First-principles data

1. methylated amorphous SiO2 (a model of SiOCH), with 2.8 Si-CH3 and 1.4 OH per nm², carrying the product of O-H* + Mo(PhEt)2 → O-Mo(PhEt)(PhEt·H)*, reaction Mo(PhEt)(PhEt·H)* + H2 → MoH(PhEt)(PhEt·H)* + H* (with that H on an atom that held the fragment), in-plane cell area 1.45 nm²: ωB97M-V//r2SCAN+rVV10 (remark: not checked against measurements; a product has no bond to the surface, and might desorb; one patch of a glass that a learned potential made; other bonds change too; the precursor's own reaction is doubtful; the slab may have a lower form) reaction energy (from the separated reactants to the adsorbed products) -0.22 eV
2. amorphous HfO2 with 6.7 OH per nm², reaction [C7H17NO2Si]H* + Hf(NMe2)4 → [C7H17NO2Si]Hf(NMe2)3* + HNMe2 (Hf(NMe2)4 = tetrakis(dimethylamido)hafnium) at a full inhibitor layer of (3-aminopropyl)triethoxysilane (bound by APTES + H* → SiC7H18NO2* + C2H6O; 1.7 per nm²), less one molecule per cell,, 1.19 nm² cell: r2SCAN+rVV10 (remark: one patch of a glass that a learned potential made; the reference layer relaxed to a lower form) Bader charge of the reacting H atom at the transition state 0.47 e, Bader charge of the reacting Hf atom at the transition state 2.40 e
3. clean (111) surface of copper, reaction HfCl4 → HfCl3* + Cl* at a full inhibitor layer of pinacolborane (bound by HBpin → BC6H12O2* + ½ H2; 2.7 per nm²), less one molecule per cell,, in-plane cell area 1.48 nm², pressure of the gas 10 Pa: transition-state theory on r2SCAN+rVV10 (remark: not checked against measurements; an unconfirmed saddle; the inhibitors move aside, over an unknown barrier; with estimated vibrations) Arrhenius activation energy of the reaction from the adsorbed state (250 °C) 0.29 eV, log10 of the prefactor of the reaction from the adsorbed state in s⁻¹ (250 °C) 13.1, log10 of the rate constant of the reaction from the adsorbed state in s⁻¹ (250 °C) 10.3, log10 of the reverse rate constant in s⁻¹ (250 °C) 6.3, log10 of the forward rate per site in s⁻¹, ignoring the reverse reaction (250 °C) 4.1
4. Si0.5Ge0.5(100) with OH on each dimer's Si and H on its Ge, on alternate sides of the row, reaction Ru(tmm)(CO)3 → Ru(tmm)(CO)2* + CO (Ru(tmm)(CO)3 = tricarbonyl(trimethylenemethane)ruthenium), in-plane cell area 1.22 nm², pressure of the gas 10 Pa: transition-state theory on optB88-vdW//r2SCAN+rVV10 (remark: r2SCAN+rVV10 missed its lab check on sticking probabilities; one random arrangement of the alloy; with estimated vibrations) log10 of the rate constant of the reaction from the adsorbed state in s⁻¹ (250 °C) -2.9
5. Si(110):H with one Si–H bond per top-layer atom, reaction Si-H* + GeCl4 → Si-Cl* + GeHCl3, in-plane cell area 1.25 nm², pressure of the gas 10 Pa: transition-state theory on HSE06-D3(BJ)//r2SCAN+rVV10 (remark: r2SCAN+rVV10 missed its lab check on sticking probabilities) Arrhenius activation energy of the reaction from the adsorbed state (250 °C) 1.73 eV, log10 of the rate constant of the reaction from the adsorbed state in s⁻¹ (250 °C) -4.6, log10 of the reverse rate constant in s⁻¹ (250 °C) -9.2, log10 of the reaction probability per collision (250 °C) -17.3
6. clean (111) surface of platinum, reaction HfCp(NMe2)3 → C11H22HfN3* + H* (by C-H scission; HfCp(NMe2)3 = (cyclopentadienyl)tris(dimethylamido)hafnium), in-plane cell area 1.07 nm²: RPBE//r2SCAN+rVV10 (remark: r2SCAN+rVV10 missed its lab check on barriers; its electronic state is in doubt) activation barrier (from the adsorbed state) 1.03 eV, transition-state energy (relative to the separated reactants) 1.93 eV
7. W(110) with a (2×1) overlayer of 0.5 ML O in threefold hollow sites, MoO2Cl2 adsorbed on a full inhibitor layer of aniline (bound by aniline → C6H6N* + ½ H2; 3.5 per nm²), in-plane cell area 1.70 nm²: r2SCAN+rVV10 shortest distance from the molecule's Mo to an inhibitor's H 3.18 Å, height of the precursor's Mo above the undisturbed layer's top heavy atom 2.7 Å, net Bader charge of the adsorbed molecule -0.21 e
8. clean (0001) surface of cobalt, reaction Hf(NMe2)4 → Hf(NMe2)3* + NMe2* (Hf(NMe2)4 = tetrakis(dimethylamido)hafnium) at a full inhibitor layer of butylphosphonic acid (bound by BuPO3H2 → PC4H10O3* + ½ H2; 5.4 per nm²), in-plane cell area 1.47 nm², pressure of the gas 10 Pa: transition-state theory on optB88-vdW//r2SCAN+rVV10 (remark: not checked against measurements; a surface atom is drawn up, over an unknown barrier; from a constrained structure, not a true saddle; the final products' energy is unknown; the top may be a constrained point on the way into the layer; with estimated vibrations) log10 of the net rate per site in s⁻¹, ignoring competing reactions (150 °C) -57.2, log10 of the net rate per site in s⁻¹, ignoring competing reactions (250 °C) -47.3, log10 of the net rate per site in s⁻¹, ignoring competing reactions (350 °C) -40.5
9. amorphous Al2O3 surface bearing 7.2 OH groups per nm², reaction [C6H5FN]* + MoCl5 → Cl* + [C6H5FN]MoCl4 at a full inhibitor layer of FC6H4NH2 (bound by FC6H4NH2 + OH* → C6H5NF* + H2O; 3.6 per nm²), in-plane cell area 1.11 nm², pressure of the gas 10 Pa: transition-state theory on r2SCAN+rVV10 (remark: not checked against measurements; from a constrained structure, not a true saddle; one patch of a glass that a learned potential made; the adsorbed precursor is ionized, so this holds only at about one per cell; the constraint may raise the top; the slab has a lower form; with estimated vibrations) Arrhenius activation energy of the reaction from the adsorbed state (400 °C) 1.65 eV, log10 of the prefactor of the reaction from the adsorbed state in s⁻¹ (400 °C) 10.3, log10 of the rate constant of the reaction from the adsorbed state in s⁻¹ (400 °C) -2.0
10. β-Si3N4(0001) with 6.0 OH and 6.0 NH per nm², carrying the product of O-H* + Mo(C6H6)2 → O-Mo(C6H6)(C6H6·H)*, reaction Mo(C6H6)(C6H6·H)* + H2 → MoH(C6H6)(C6H6·H)* + H* (with that H on an atom that held the fragment), 1.50 nm² cell: r2SCAN+rVV10 (remark: not checked against measurements; a product has no bond to the surface, and might desorb; other bonds change too; the slab has a lower form) reaction energy (from the separated reactants to the adsorbed products) -0.42 eV
11. disordered RuO2 on Ru(0001) with an OH density of 3.8 nm⁻² (ruthenium native-oxide model), reaction Zr(NMe2)4 → C8H23N4Zr* + H* (by C-H scission; Zr(NMe2)4 = tetrakis(dimethylamido)zirconium), in-plane cell area 1.57 nm²: r2SCAN+rVV10 (remark: its electronic state is in doubt; one patch of a glass that a learned potential made) Bader charge of the reacting Ru atom at the transition state 1.06 e, Bader charge of the reacting O atom at the transition state -0.94 e, Bader charge of the reacting C atom at the transition state 0.39 e, Bader charge of the reacting H atom at the transition state 0.30 e
12. OH-covered wurtzite CoO(0001) (5.7 bridging OH/nm²) as a model for the native oxide on Co, reaction O-H* + MoO2Cl2 → O-MoO2Cl* + HCl at a full inhibitor layer of acetylacetone (enol) (bound by Hacac + OH* → C5H7O2* + H2O; 2.8 per nm²), in-plane cell area 1.40 nm², pressure of the gas 10 Pa: transition-state theory on rev-vdW-DF2//r2SCAN+rVV10 (remark: not checked against measurements; from a constrained structure, not a true saddle; the top may be a constrained point on the way into the layer; the true top may be higher; this method nearly closes the oxide's gap; with estimated vibrations) Arrhenius activation energy of the reaction from the adsorbed state (400 °C) 1.69 eV, log10 of the rate constant of the reaction from the adsorbed state in s⁻¹ (400 °C) -0.3, log10 of the reaction probability per collision (400 °C) -1.3